DFT results

2H-MoS2, sulfur divacancy (V_{S}–V_{S}), 2H polytype, at the measured lattice, charge 0, atom: S with 3 Mo at 2.38 to 2.44 Å, 3.1 Å from the defect; r2SCAN ΔSCF (remark: such values missed their lab check, which had only other elements); S 2p core-level shift relative to the perfect crystal 0.07 eV; initial-state component of the sulfur 2p XPS chemical shift, referenced to the defect-free host 0.11 eV; core-hole screening component of the sulfur 2p XPS chemical shift vs. the defect-free crystal -0.04 eV